Calculated properties

Q: What does r²SCAN give for NbSn2 [Fddd]?
A: The total magnetic moment per atom is 0.00 μB per atom.

Q: What does r²SCAN give for LiSr3TaO6 [R-3c]?
A: The atomic volume is 14.1 Å³ per atom.

Q: What does GGA-PBE give for GdMgAg2 [Fm-3m]?
A: The atomic volume is 22.1 Å³ per atom.

Q: What does r2SCAN+U give for monoclinic Cd2 Mn3 O8 [C2/m]?
A: The formation energy per atom is -1.76 eV/atom.